First-principles data

Task: estimate the DFT-r2SCAN result for the F-vacancy pair (F_O–Va_Zr) in hafnium zirconate (No. 7) (polar orthorhombic phase, Hf and Zr in alternate (001) planes, charge -1, on the O site with 2 Hf at 2.04 to 2.13 Å and 1 Zr at 2.17 Å) (remark: such values missed their lab check).
Answer: O 1s binding energy shift from the defect-free crystal in the initial-state approximation, for one atom 3.3 Å from the defect centre (lower value of 2 site types at this distance) -0.83 eV, initial-state chemical shift of the oxygen 1s binding energy, referenced to the perfect lattice, for the atom with the higher value of 2 distinct kinds lying 3.3 Å from the centre of the defect 0.08 eV, initial-state ΔBE(O 1s) vs. defect-free crystal (single atom at r = 3.5 Å from defect center) -0.24 eV, initial-state ΔBE(O 1s) vs. defect-free crystal (single atom at r = 3.6 Å from defect center) -0.78 eV, O 1s binding energy shift from the defect-free crystal in the initial-state approximation, for one atom 3.7 Å from the defect centre (lower value of 2 site types at this distance) -0.22 eV and initial-state chemical shift of the oxygen 1s binding energy, referenced to the perfect lattice, for the atom with the higher value of 2 distinct kinds lying 3.7 Å from the centre of the defect -0.10 eV

Q: What does rev-vdW-DF2 with spin-orbit coupling give for the AbA BaB AbA BaB polytype of 4-layer MoS₂ (sites lettered from the bottom, anions in capitals) (remark: not checked against measurements)?
A: The electrostatic potential offset of layer 2 relative to layer 1 (averaged over each layer's atoms, layers labelled from the bottom) is 8.7 mV, the electrostatic potential offset of layer 3 relative to layer 2 (averaged over each layer's atoms, layers labelled from the bottom) is 0.0 mV and the electrostatic potential offset of layer 4 relative to layer 3 (averaged over each layer's atoms, layers labelled from the bottom) is -8.7 mV.